## unterminated Ru(0001) versus AlN(0001) bearing three NH2 and one NH3 per four top-layer Al atoms (one on each atom), initial uptake of bis(ethylcyclopentadienyl)ruthenium after the inhibitor 3-hexyne (100 Pa; a layer with a one-molecule gap in each cell wherever it stays), p_precursor = 10 Pa
transition-state theory on rev-vdW-DF2//r²SCAN+rVV10 (no better than guessing on published processes) results
remark: this method missed its lab check on sticking probabilities; first steps on ideal surfaces, not a film's selectivity; this approach missed its lab check on selectivity; uptake on AlN may be too low; uptake on Ru(0001) is rough
log10 of the Ru(0001)/AlN uptake rate ratio at 150 °C: 29.8
log10 of the Ru(0001)/AlN uptake rate ratio at 250 °C: 23.9
log10 of the Ru(0001)/AlN uptake rate ratio at 350 °C: 19.9